When a surface Hf atom (bonded to 6 O; 0.8 Å below the adsorbate-free surface's top heavy atom) beside intact adsorbed AlMe2Cl on clean monoclinic HfO2(001) slab (adsorption density 0.95 nm⁻²) is calculated with PBEsol ΔSCF on r2SCAN+rVV10 geometries (remark: its lab check passed, but had no case like this; the surface is metastable, as it has a lower form; a bond of the surface opens; less sure for a transition metal in a compound), the Hf 4f7/2 BE shift from the substrate signal is 0.02 eV.
When a Hf atom (in a molecule with no bond to the surface; bonded to 4 O) of intact adsorbed Hf(OtBu)4 on β-Si3N4(0001) termination carrying 6.0 NH2 + 6.0 NH per nm² (adsorption density 0.67 nm⁻²) is calculated with PBEsol ΔSCF on r2SCAN+rVV10 geometries (remark: not checked against measurements; less sure for a transition metal in a compound), the core-level Hf 4f7/2 binding-energy shift (relative to Hf bonded to 4 O in gaseous Hf(OtBu)4) is -0.38 eV.
When a Hf atom (bonded to 4 N, and to 2 O of the surface) of intact adsorbed Hf(NEtMe)4 on ZrO2(-111) (monoclinic, hydroxylated, bridging OH at 4.5 nm⁻²) (adsorption density 0.75 nm⁻²) is calculated with HSE06 ΔSCF on r2SCAN+rVV10 geometries (remark: not checked against measurements; at best metastable, as a reacted form is lower; a bond of the surface opens; less sure for a transition metal in a compound), the Hf 4f7/2 binding energy shift relative to Hf bonded to 4 N in gas-phase Hf(NEtMe)4 is 0.14 eV.
We ran PBEsol ΔSCF on r2SCAN+rVV10 geometries on a Hf atom (bonded to 4 O, and to Ru of the surface) of intact adsorbed Hf(OEt)4 on clean (0001) surface of ruthenium (adsorption density 0.63 nm⁻²) (remark: not checked against measurements; less sure for a transition metal in a compound) and found that its core-level Hf 4f7/2 binding-energy shift (relative to Hf bonded to 4 O in gaseous Hf(OEt)4, after adding the adsorbate-free surface's work function) is -0.84 eV.
We ran HSE06 ΔSCF on r2SCAN+rVV10 geometries on a Hf atom (bonded to 4 F, and to 2 N of the surface) of intact adsorbed HfF4 on amorphous Si2N2O slab with 1.7 NH2/nm², 3.4 OH/nm² and 3.4 NH/nm² on its surface (adsorption density 0.85 nm⁻²) (remark: not checked against measurements; one small patch, and a learned potential made the glass; the surface is metastable, as it has a lower form; less sure for a transition metal in a compound) and found that its Hf 4f7/2 core-level shift with respect to Hf bound to 4 F atoms in gaseous HfF4 is -2.98 eV.
When a Hf atom (in C8H20HfN2; bonded to 2 N, and to 2 O of the surface) of the adsorbed product of the step O-Hf(NEt2)3* + H → O-Hf(NEt2)2* + HNEt2 (earlier: Hf(NEt2)4 binds at O-H and loses NEt2 as HNEt2) on α-cristobalite SiO2(101) with 4.9 Q³ silanols/nm² (adsorption density 0.61 nm⁻²) is calculated with PBEsol ΔSCF on r2SCAN+rVV10 geometries (remark: not checked against measurements; the product may have lower forms; about the mean of a spin-split line; less sure for a transition metal in a compound), the core-level Hf 4f7/2 binding-energy shift (relative to Hf bonded to 4 N in gaseous Hf(NEt2)4) is 0.55 eV.
We ran r2SCAN ΔSCF on r2SCAN+rVV10 geometries on a Hf atom (in C8H26HfN4; bonded to 4 N, and to 2 O of the surface) of reacted Hf(NMe2)4 (turned into C8H26HfN4 (with H2 from the slab, on O)) on hydroxylated β-Ga2O3(010) at a terminal OH coverage of 5.8 nm⁻² and a bridging OH coverage of 5.8 nm⁻² (adsorption density 0.73 nm⁻²) (remark: not checked against measurements; other products may be lower; less sure for a transition metal in a compound) and found that its Hf 4f7/2 chemical shift ΔEB relative to Hf with 4 N nearest neighbours in Hf(NMe2)4 vapour is 1.25 eV, its initial-state contribution to the Hf 4f7/2 core-level shift relative to Hf bonded to 4 N in gaseous Hf(NMe2)4 is 2.05 eV and its screening contribution to the Hf 4f7/2 binding-energy shift relative to gas-phase tetrakis(dimethylamido)hafnium (Hf bonded to 4 N) is -0.80 eV.
We ran RPBE ΔSCF on r2SCAN+rVV10 geometries on a Hf atom (bonded to 4 Cl, and to 2 Ta of the surface) of intact adsorbed HfCl4 on clean (110) surface of tantalum (adsorption density 0.81 nm⁻²) (remark: not checked against measurements; partly dissociated, with a bond stretched by over 18%; less sure for a transition metal in a compound) and found that its XPS chemical shift of Hf 4f7/2 vs. Hf bonded to 4 Cl in HfCl4(g) (adsorbate-free surface work function added) is -4.20 eV.